{"formula": "Zr3CN2", "sg": "P-3m1, No. 164", "case": "neutral N antisite on the C site, supercell size: 36 atoms", "xc": "DFT (PBEsol)", "density of states within about 0.4 eV of the Fermi level [states/eV per atom]": 0.276}
{"formula": "Sb4Se3Te3", "sg": "C2/m, No. 12", "case": "free-standing 2D crystal, 2 monolayers", "xc": "SCAN", "electron affinity [eV]": 4.70}
{"formula": "Al2Mo3Ti3C4", "sg": "P3m1, No. 156", "case": "Fe atom occupying a Mo lattice site (site 3 of 3), 1 of 12 replaced", "xc": "DFT (PBE)", "substitution energy [eV]": 0.79}
{"formula": "PdSeS (100)", "sg": "Pca2_1, No. 29", "case": "slab thickness = 11.4 Å", "xc": "hybrid DFT (HSE06)", "work function [eV]": 5.49}
{"formula": "AlGa2P2Sb", "sg": "P3m1, No. 156", "case": "neutral Sb antisite on the Al site, supercell size: 24 atoms, reference: pure elements", "xc": "MACE-MPA-0 (machine-learned potential)", "defect formation energy [eV]": 2.07}
{"formula": "Te2GeO6", "sg": "P21/c", "case": "(010) surface, 10.3 Å film", "xc": "DFT (PBEsol)", "electron affinity [eV]": 4.27}
{"formula": "AlBAs2", "sg": "R3m, No. 160", "xc": "DFT (PBEsol)", "theoretical band gap [eV]": 0.34}
{"formula": "r-BN", "case": "free-standing 2D crystal, 2 monolayers", "xc": "rVV10", "hole mass (harmonic mean over directions) [m_e]": 1.290}